* AlCu$_2$InTe$_4$ in I$\bar{4}$, (101) facet: DFT (r2SCAN) surface formation energy 0.39 J m-2
* InN$_2$Ti in R$\bar{3}$m, (11$\bar{2}$0) facet: DFT (PBEsol) surface formation energy 0.49 J m-2
* Hf2NbSi2 in P4/mbm, (310) surface: DFT (r2SCAN) surface formation energy 2.52 J m-2
* SbTeTh in P4/nmm, (001) facet: DFT (r2SCAN) surface formation energy 0.35 J m-2
* HgTe$_2$Y$_3$ in Immm, (103) facet: r²SCAN+rVV10 surface formation energy 0.77 J m-2
* CaLaMnNbO6 in Pc, (10-1) surface: r²SCAN+U surface formation energy 1.21 J m-2
* orthorhombic LaO$_3$Ti, (001) facet: r²SCAN+rVV10 surface formation energy 1.42 J m-2
* InScTe$_3$ in Pnma, (001) facet: DFT (r2SCAN) surface formation energy 0.10 J m-2
* V6C2N in P-31m, (10-11) surface: DFT (r2SCAN) surface formation energy 3.00 J m-2
* NaIn5S8 in F-43m, (210) surface: r²SCAN+rVV10 surface formation energy 0.55 J m-2
* L12 ScIr3 in Pm-3m, (211) surface: DFT (r2SCAN) surface formation energy 2.52 J m-2
* LiNb$_2$O$_5$ in P1, ($\bar{1}$11) facet: DFT (r2SCAN) (remark: may be polar) surface formation energy 0.91 J m-2
* Al$_4$Co$_5$Mn in P4/mmm, (110) facet: DFT (r2SCAN) surface formation energy 2.30 J m-2
* Zn3In2S6 in R3, (10-10) surface: r²SCAN+rVV10 surface formation energy 0.69 J m-2
* CaGeSr in Pnma, (101) facet: DFT (r2SCAN) surface formation energy 0.74 J m-2
* AsMg$_2$P$_3$Sn$_2$ in C2, (201) facet: r²SCAN+rVV10 surface formation energy 0.93 J m-2
* Mg$_3$Pt$_4$Sc in Pmma, (221) facet: DFT (r2SCAN) surface formation energy 1.38 J m-2
* CaGeMg$_3$N$_4$ in Cm, (20$\bar{1}$) facet: DFT (r2SCAN) surface formation energy 1.47 J m-2
* Cu$_2$S$_2$SeSi in Imm2, (010) facet: r²SCAN+rVV10 surface formation energy 0.54 J m-2
* AlDyMg in P$\bar{6}$2m, (11$\bar{2}$0) facet: DFT (r2SCAN) surface formation energy 1.24 J m-2
* Ho$_5$Li$_3$S$_8$ in R$\bar{3}$m, (01$\bar{1}$5) facet: DFT (r2SCAN) surface formation energy 0.81 J m-2
* Ag2PbF8 in C2/m, (010) surface: r²SCAN+rVV10 surface formation energy 0.36 J m-2
* Sb$_2$Ti in I4/mcm, (101) facet: DFT (r2SCAN) surface formation energy 0.94 J m-2
* CuS$_3$ScSn in Pnma, (001) facet: DFT (r2SCAN) surface formation energy 0.17 J m-2